| Formula | Case | Method | Remark | Adsorption energy before reaction (negative if bound) [eV] | Reaction energy (from the separated reactants to the separated products) [eV] | Reaction energy (from the separated reactants to the adsorbed products, before desorption) [eV] | Desorption energy of the gaseous product [eV] |
|---|---|---|---|---|---|---|---|
| Si(100)-(2×1), with one Cl on each dimer atom | etch step (*Si)2(*SiCl)Si• + CHF3(g) → (*Si)2(*SiCl)SiF + CHF2(g) (the dangling bond taking F from CHF3), 1.18 nm² cell | RPBE//r2SCAN+rVV10 | not checked against measurements | 0.10 | -0.24 | -0.13 | -0.10 |
| α-cristobalite SiO2(101) with single silanols (one OH per surface Si) at 4.9 per nm² | reaction O-Si(nPr)Cl2* + H → O-SiCl2* + C3H8 (ligand's removal by a hydrogen atom; following O-H* + Si(nPr)Cl3 → O-Si(nPr)Cl2* + HCl; the grafted Si is bonded to one O of the surface), 1.63 nm² cell | rev-vdW-DF2//r2SCAN+rVV10 | not checked against measurements | -0.02 | -0.60 | -0.81 | 0.22 |